First-principles data

When H2CdO2 [P3m1] is calculated with HSE06 (remark: doubtful: it includes the strain energy of another functional's geometry), the relative energy E_rel (reference: P-3m1 structure) is 196.9 meV atom⁻¹. We ran PBEsol on LiSbS2 [C2/c] (remark: doubtful) and found that its relative energy E_rel (reference: P-3m1 structure) is -62.99 meV atom⁻¹. When Y2O3 [P6/mmm] (started as P321) is calculated with MACE-MPA-0+D3(BJ) (machine-learned potential), the relative energy E_rel (reference: P-3m1 structure) is 210.9 meV atom⁻¹. When Li2MnF6 [P42/mnm] is calculated with CHGNet 0.3.0 (machine-learned potential), the relative energy E_rel (reference: P-3m1 structure) is -21.34 meV atom⁻¹. When Na2NiO2 [P21/m] is calculated with SevenNet-l3i5 (machine-learned potential), the relative energy E_rel (reference: P-3m1 structure) is -102.7 meV atom⁻¹. We ran RPBE+D3 on Li2AgF3 [C2/m] (remark: doubtful: it includes the strain energy of another functional's geometry) and found that its relative energy E_rel (reference: P-3m1 structure) is 60.05 meV atom⁻¹. We ran GFN1-xTB (tight binding) on BiSe [F-43m] and found that its relative energy E_rel (reference: P-3m1 structure) is 629.1 meV atom⁻¹. We ran PBE+D3(BJ) on ordered CdSe0.5Te0.5 [R3m] (remark: doubtful: it includes the strain energy of another functional's geometry) and found that its relative energy E_rel (reference: P-3m1 structure) is -67.15 meV atom⁻¹. When MoRu [R-3m] is calculated with PET-OMat-S (machine-learned potential), the relative energy E_rel (reference: P-3m1 structure) is -2.50 meV atom⁻¹. When alpha-NiS [P63/mmc] (started as P63/mmc) is calculated with RPBE (remark: doubtful: it includes the strain energy of another functional's geometry), the relative energy E_rel (reference: P-3m1 structure) is 0.01 meV atom⁻¹. When BiTe [P63/mmc] is calculated with GFN1-xTB (tight binding), the relative energy E_rel (reference: P-3m1 structure) is 483.2 meV atom⁻¹. We ran LDA on Pr2O3 [P6/mmm] (remark: doubtful: it includes the strain energy of another functional's geometry) and found that its relative energy E_rel (reference: P-3m1 structure) is 254.9 meV atom⁻¹. We ran LDA on H2NiO2 [P3m1] (remark: not the ground state; doubtful: it includes the strain energy of another functional's geometry) and found that its relative energy E_rel (reference: P-3m1 structure) is 231.6 meV atom⁻¹. We ran PBE on zincblende Si0.5Sn0.5 and found that its relative energy E_rel (reference: P-3m1 structure) is -48.96 meV atom⁻¹. When La2O3 [P6/mmm] (started as P-62m) is calculated with PBE, the relative energy E_rel (reference: P-3m1 structure) is 209.0 meV atom⁻¹. When SnSi2 [P6/mmm] is calculated with r2SCAN (remark: doubtful: it includes the strain energy of another functional's geometry), the relative energy E_rel (reference: P-3m1 structure) is 372.6 meV atom⁻¹. We ran PET-OMat-S (machine-learned potential) on ordered Sc0.5Al0.5N [I41/amd] and found that its relative energy E_rel (reference: P-3m1 structure) is 35.93 meV atom⁻¹. When TiTa [R-3m] is calculated with PET-OMAD-S (machine-learned potential), the relative energy E_rel (reference: P-3m1 structure) is 5.76 meV atom⁻¹. We ran PW91 on ordered Si0.5Ge0.5 [P63/mmc] (remark: doubtful: it includes the strain energy of another functional's geometry) and found that its relative energy E_rel (reference: P-3m1 structure) is 342.9 meV atom⁻¹. When SbTe [Fm-3m] (started as rocksalt) is calculated with AM05 (remark: doubtful: it includes the strain energy of another functional's geometry), the relative energy E_rel (reference: P-3m1 structure) is 109.8 meV atom⁻¹. We ran r2SCAN+D3(BJ) on wurtzite CuI and found that its relative energy E_rel (reference: P-3m1 structure) is 8.47 meV atom⁻¹. We ran SevenNet-l3i5 (machine-learned potential) on Gd2O3 [P6/mmm] and found that its relative energy E_rel (reference: P-3m1 structure) is 169.5 meV atom⁻¹. When ReRu [Pm-3m] is calculated with SevenNet-l3i5 (machine-learned potential), the relative energy E_rel (reference: P-3m1 structure) is 244.5 meV atom⁻¹.